- Ag₂AlZn (P2/m): r2SCAN meta-GGA states at the Fermi level per eV per atom of its element (Ag 4d) 0.043, states at the Fermi level per eV per atom of its element (Zn 3d) 0.008, states at the Fermi level per eV per atom of its element (Al 3p) 0.34